Si₂=S• centre in place of the Si₂=N• dangling bond near the interface of Si₂N₂O on Si(001), 0.4 angstroms inside the Si₂N₂O (amorphous) from interface 1
functional: r²SCAN
remark: one site in one model; the defect moves or rebonds away from this site; not checked against measurements
passivation reaction energy (negative if exothermic) exchanging atoms with orthorhombic S8 and N2 molecules (Fermi level at mid-gap of Si): 0.59 eV